a-InGaZnO4 obtained at a quenching rate of 3 K ps⁻¹, Zn atom (bonded to 4 O; 3.93 Å from the defect) at an O vacancy (charge 0; the missing O was bonded to 1 Ga and 3 Zn; nearest metals Ga at 1.6 Å, Zn at 1.8 Å, Zn at 1.8 Å, Zn at 3.1 Å and Ga at 3.4 Å) by r²SCAN (remark: not checked against measurements; a learned potential made the glass; with the core hole its sign may differ) => initial-state ΔBE(Zn 1s) vs. the Zn mean in the defect-free film -0.10 eV, Zn 1s binding energy shift in the initial-state approximation, relative to the same atom without the defect -0.13 eV